First-principles data

compound, symmetry, theory, remark, formation energy from the elements [eV atom⁻¹]
Ir1 Mo1 V2, P4/mmm, WC, doubtful: it includes the strain energy of another functional's geometry, -0.31
Mo1 Pt1 Ta2, Fm3̄m, DFT (LDA), -, -0.26
Be1 Cd1 Ge2 Sb4, I4̄, DFT-HSE06, -, 0.01
ordered Sc₂Se₂.₅S₀.₅, Fdd2, vdW-DF3-opt2, doubtful: it includes the strain energy of another functional's geometry, -1.82
Al2 Ca2 Mg1 Se6, P1, PET-OMat-S (machine-learned potential), -, -1.23
Ga5 Sc1 Zn1, P4/mmm, DFT (LDA), -, -0.26
PtNiCu2, P4/mmm, DFT-HSE06, doubtful: it includes the strain energy of another functional's geometry, -0.05
Ac2 O4 Zn1, I4/mmm, MACE-MPA-0 (machine-learned potential), -, -2.87
LaAl3C3, P63/mmc, DFT-PBEsol, -, -0.18
InBi2O4Br, P4/mmm, DFT-r2SCAN, -, -1.47
Al1 Ni1 Ti1 W1, F4̄3m, DFT-HSE06, -, 0.00
Co4 Fe1 Ti3, Im3̄m, optB88-vdW, doubtful: it includes the strain energy of another functional's geometry, -0.31
FrNa4Br5, Immm, mBEEF, -, -1.80
Al1 Mg1 O4 Sc1, R3m, vdW-DF-cx, -, -3.31
Au2 Sb1 Sn1, R3m, vdW-DF-cx, doubtful: it includes the strain energy of another functional's geometry, 0.06
Hf3Zn2In, P4/mmm, DFT-r2SCAN, -, -0.21